Cs5RbCl2Br4 (space group C2/m)
functional: HSE12
electron band mass: 0.39 mₑ